First-principles data

Compound & Space group & Case & expt. & Theory & Remark & Result \\
\hline
Rb2PtCl4 & P4/mmm & +3% uniaxial strain along [110] & - & DFT (PBEsol) & doubtful & volume 32.4 Å³/atom \\
HgSrBaSb$_2$ & P3m1, trigonal & - & - & PET-OMAD-S (machine-learned potential) & - & K$_0$ 34 GPa \\
ordered Ge$_{0.625}$Si$_{0.375}$ & R3m, rhombohedral & - & - & DFT (PBEsol) & - & ΔH$_f$ 0.01 eV/atom \\
rutile tin dioxide & - & - & highest zone-centre phonon 782 cm⁻¹ (rutile, single crystal, B2g, Raman active) & DFT (PBEsol) & without LO-TO splitting & highest-frequency Γ mode without LO–TO splitting 737 1/cm \\
chalcopyrite copper gallium diselenide & - & - & band gap 1.7 eV (chalcopyrite) & hybrid DFT (HSE06) & - & calculated direct band gap 1.306 eV \\
face-centered cubic potassium & - & - & - & DFT (LDA) & - & electronic DOS in a window of about ±0.2 eV centered on the Fermi energy 0.724 states/eV per atom; average band velocity magnitude at E$_F$ 8.077 10⁵ m/s; total energy with respect to the body-centered cubic phase 0.83 meV atom⁻¹ \\
Ge$_2$NbZrO$_6$ & P4/mmm, tetragonal & - & - & DFT (PBEsol) & - & electronic DOS g(E$_F$) 0.400 states/eV per atom \\
SnGeSi$_2$O$_8$ & Pmmm, orthorhombic & - & - & DFT (PBEsol) & - & volume 9.3 Å³/atom \\
Al$_6$Cu$_2$NiMn$_3$ & P2/m, monoclinic & pressurized to 6 GPa & - & SCAN & - & net magnetization 0.61 μB/atom \\
Ga$_2$AgLi & Fm$\bar{3}$m, cubic & - & - & vdW-DF2 & - & volume 19.8 Å³/atom \\
W$_2$Nb$_2$C$_3$N & Fmm2, orthorhombic & - & - & PW91 & - & calculated energy gap 0.00 eV \\
Sn$_2$InAu$_2$Ag$_3$ & Pm, monoclinic & - & - & DFT (r2SCAN) & - & volume 20.7 Å³/atom \\
AlGa$_2$PAs$_2$ & Pm, monoclinic & +1% biaxial strain parallel to (001) & - & DFT (PBE) & - & direction-averaged hole mass m$_h$ (harmonic mean) 0.166 mₑ \\
Co2NiSi6 & I4/mmm & -0.8% biaxial strain in the (110) plane & - & DFT (PBE) & - & volume 12.9 Å³/atom \\
ordered Ta$_{0.5}$Nb$_{0.5}$C & Imma, orthorhombic & - & - & PET-MAD-S 1.6 (machine-learned potential) & - & polycrystalline transverse sound velocity 3.467 km s⁻¹; Debye temperature from elastic wave velocities 512.7 K \\
rhombohedral bismuth selenide & - & - & Bi2Se3 (rhombohedral, R-3m): Young's modulus 58.6 GPa (298 K, 360 nm polycrystalline (001)-oriented film on sapphire, nanoindentation) & PET-OMat-S+D3(BJ) (machine-learned potential) & - & arithmetic mean of the Voigt and Reuss shear moduli 19.61 GPa; VRH-averaged elastic modulus E 50.34 GPa; stiffness matrix element C11 77.67 GPa; stiffness matrix element C12 24.53 GPa; stiffness matrix element C13 25.85 GPa; stiffness matrix element C33 48.88 GPa \\